Calculated properties

compound & space group & theory & magnetic moment per atom [μB/atom] \\
\hline
trigonal Sn6LiTe2 & P-3m1 & GGA-PBEsol & 0.00 \\